Computed values

At the r²SCAN+U level, SrCa7Mn6Fe2O24 in Amm2 shows a field gradient Vzz (Sr) of -4.31 ×10²¹ V/m², a field gradient's asymmetry (Sr) of 0.66, a quadrupole coupling size (Sr) of 31.8 MHz and a highest NQR line (Sr) of 5.10 MHz.

At the DFT-r2SCAN level, triclinic RbCON4H in P-1 shows a field gradient Vzz (O) of 13.0 ×10²¹ V/m², a field gradient's asymmetry (O) of 0.75, a quadrupole coupling size (O) of 8.05 MHz, a highest NQR line (O) of 2.22 MHz, a field gradient Vzz (H) of 2.18 ×10²¹ V/m² and a field gradient's asymmetry (H) of 0.25.

At the DFT-r2SCAN level, monoclinic Ag2Cr2GeS6 in C2/m shows a field gradient Vzz (Ge) of -3.37 ×10²¹ V/m², a field gradient's asymmetry (Ge) of 0.11, a quadrupole coupling size (Ge) of 16.0 MHz and a highest NQR line (Ge) of 2.66 MHz.

According to DFT-r2SCAN, monoclinic SrZnAs2O7 in P2_1/c has a field gradient Vzz (Sr) of 3.10 ×10²¹ V/m², a field gradient's asymmetry (Sr) of 0.74, a quadrupole coupling size (Sr) of 22.9 MHz, a highest NQR line (Sr) of 3.63 MHz, a field gradient Vzz (Zn) of 5.67 ×10²¹ V/m² and a field gradient's asymmetry (Zn) of 0.74.

According to r²SCAN+rVV10, monoclinic Ba3PtP in P2_1/c has a field gradient Vzz (P) of 1.13 ×10²¹ V/m² and a field gradient's asymmetry (P) of 0.71.

At the r²SCAN+U+rVV10 level, FrNiCl3 in P63/mmc shows a field gradient Vzz (Cl) of -8.57 ×10²¹ V/m², a field gradient's asymmetry (Cl) of 0.44, a quadrupole coupling size (Cl) of 16.9 MHz and a highest NQR line (Cl) of 8.74 MHz.

According to r²SCAN+rVV10, orthorhombic Na3Ba2SrAs2P in Amm2 has a field gradient Vzz (P) of -0.48 ×10²¹ V/m² and a field gradient's asymmetry (P) of 0.37.

According to DFT-r2SCAN, monoclinic V8MoCr2 in C2/m has a field gradient Vzz (Mo) of -1.41 ×10²¹ V/m², a field gradient's asymmetry (Mo) of 0.10, a quadrupole coupling size (Mo) of 0.748 MHz, a highest NQR line (Mo) of 0.224 MHz, a field gradient Vzz (Cr) of -0.80 ×10²¹ V/m² and a field gradient's asymmetry (Cr) of 0.05.

At the DFT-r2SCAN level, tetragonal TmCo2B2C in I4/mmm shows a field gradient Vzz (Co) of 3.79 ×10²¹ V/m², a field gradient's asymmetry (Co) of 0.00, a quadrupole coupling size (Co) of 38.5 MHz, a highest NQR line (Co) of 8.24 MHz, a field gradient Vzz (B) of -1.14 ×10²¹ V/m² and a field gradient's asymmetry (B) of 0.00.

At the r²SCAN+rVV10 level, monoclinic RbKGeS3 in C2/m shows a field gradient Vzz (Rb) of 3.06 ×10²¹ V/m², a field gradient's asymmetry (Rb) of 0.05, a quadrupole coupling size (Rb) of 9.88 MHz, a highest NQR line (Rb) of 4.94 MHz, a field gradient Vzz (K) of -0.89 ×10²¹ V/m² and a field gradient's asymmetry (K) of 0.95.

At the DFT-r2SCAN level, orthorhombic HfZrZn2In in Amm2 shows a field gradient Vzz (Hf) of -20.4 ×10²¹ V/m², a field gradient's asymmetry (Hf) of 0.35, a quadrupole coupling size (Hf) of 1665 MHz, a highest NQR line (Hf) of 352 MHz, a field gradient Vzz (Zr) of -7.83 ×10²¹ V/m² and a field gradient's asymmetry (Zr) of 0.39.

According to r²SCAN+rVV10, orthorhombic LiTl2CuCl4 in Fddd has a field gradient Vzz (Cu) of -0.42 ×10²¹ V/m², a field gradient's asymmetry (Cu) of 0.06, a quadrupole coupling size (Cu) of 2.21 MHz, a highest NQR line (Cu) of 1.11 MHz, a field gradient Vzz (Cl) of 6.80 ×10²¹ V/m² and a field gradient's asymmetry (Cl) of 0.26.

At the DFT-r2SCAN level, Sc3Cu2Zn9 in Immm shows a field gradient Vzz (Cu) of 1.61 ×10²¹ V/m², a field gradient's asymmetry (Cu) of 0.20, a quadrupole coupling size (Cu) of 8.57 MHz and a highest NQR line (Cu) of 4.31 MHz.

According to DFT-r2SCAN, tetragonal MgRh2Ga4 in P4_2/mnm has a field gradient Vzz (Ga) of -12.6 ×10²¹ V/m², a field gradient's asymmetry (Ga) of 0.39, a quadrupole coupling size (Ga) of 51.9 MHz and a highest NQR line (Ga) of 26.6 MHz.

According to DFT-r2SCAN, monoclinic Sc2Ta4C3P3 in C2/c has a field gradient Vzz (Sc) of -1.60 ×10²¹ V/m², a field gradient's asymmetry (Sc) of 0.43, a quadrupole coupling size (Sc) of 8.51 MHz and a highest NQR line (Sc) of 1.79 MHz.

At the r²SCAN+U level, triclinic Li2CuW2O8 in P-1 shows a field gradient Vzz (Li) of 0.077 ×10²¹ V/m², a field gradient's asymmetry (Li) of 0.20, a quadrupole coupling size (Li) of 0.075 MHz, a highest NQR line (Li) of 0.038 MHz, a field gradient Vzz (Cu) of -17.5 ×10²¹ V/m² and a field gradient's asymmetry (Cu) of 0.25.